DFT results

At the PET-OMat-S (machine-learned potential) level, RhNiSi$_3$Ge in Cm shows a volume of 14.9 Å³ per atom.
According to SevenNet-l3i5 (machine-learned potential), VTaMoMn in P4$_2$/mmc (remark: without LO-TO splitting) has a top optical phonon of 231 cm⁻¹.
According to HISS, NbAl8 in I4/mmm has a density of states within about 0.2 eV of the Fermi level of 0.419 states/eV per atom.
According to hybrid DFT (HSE06), MgPb4SSe4 in I4/m (-0.5% biaxial strain in the (001) plane) has a calculated band gap of 1.32 eV.
According to PBEsol+DMFT, CaCrO$_2$ in P4/mmm (remark: not the ground state) has a largest lasting moment of a d shell in the paramagnet of 3.767 μB and a largest instantaneous moment of a d shell of 3.848 μB.
According to PET-MAD-S 1.6 (machine-learned potential), BaPtPb in P213 has a volume of 32.4 Å³ per atom.
According to PBEsol+DMFT, CrAu$_5$ in Cmmm (uniaxial strain ε = -2.4% along [010]) has a largest lasting moment of a d shell in the paramagnet of 4.441 μB and a largest instantaneous moment of a d shell of 4.509 μB.
According to DD-r2SCANH, MgIn2Se2Te2 in C2 (-2.4% biaxial strain in the (001) plane) has a calculated smallest direct gap of 2.191 eV.
According to DFT (r2SCAN), SrCaZnP$_2$ in Cmc2$_1$ (under biaxial strain of -3% in the (001) plane) has an energy relative to the unstrained cell of 16.40 meV/atom and a mean in-plane stress, positive in tension of -3.807 GPa.
According to BEEF-vdW, CoNi$_2$Pd in P4/mmm (under biaxial strain of +2% in the (001) plane) has a density of states within about 0.2 eV of the Fermi level of 1.254 states/eV per atom, a mean Fermi velocity of 2.732 10⁵ m/s, a spin polarisation near the Fermi level of -71.38 %, a largest spin moment on one atom of 1.854 μB, a magnetocrystalline anisotropy (positive for an easy axis) of -0.031 meV/atom and a magnetocrystalline anisotropy per volume (positive for an easy axis) of -0.399 MJ/m³.
At the hybrid DFT (HSE06) level, rutile VO$_2$ (shear strain of +4.5% between the [001] and [100] directions) (remark: doubtful: the cells may be in different spin or electronic states, so their differences needn't come from the stated change) shows a calculated band gap of 1.48 eV. Measurements on unstrained VO2 (monoclinic) find a band gap of 0.6 eV (semiconducting phase, approximate value).
According to hybrid DFT (HSE06), La$_4$Ge$_2$SSe in Cmmm (at 0.5 gigapascals) has a volume of 28.5 Å³ per atom.